Formula, Symmetry, System, Theory, Remark, Largest lasting moment of a d shell in the paramagnet [μB], Largest instantaneous moment of a d shell [μB]
rhombohedral Ni7Pd, R-3m, "copper replacing nickel (Cu_Ni) (site 3 of 4), x_Cu = 14.3%", PBEsol+DMFT, -, 0.432, 1.043
ScFe2Pt9, P4/mmm, "Co substituting for Pt (site 4 of 4), 11.1% Co", PBEsol+DMFT, not the ground state, 2.908, 3.045